Formula & Symmetry & System & Method & Remark & E$_{HOMO}$ − E$_{VBM}$(bulk), with bulk E$_{g}$ = 1.36 eV [eV] & Lowest unoccupied state above the bulk valence band maximum, for a bulk band gap of 1.36 eV [eV] \\
\hline
indium(III) phosphide & F-43m & perfect screw dislocation, Burgers vector 1/2⟨110⟩, line along ⟨110⟩, core structure: shuffle set, in the middle of a six-membered ring, dipole array with cores 20 Å apart & HSE06 on r²SCAN geometries & this method missed its lab check & 0.16 & 1.15 \\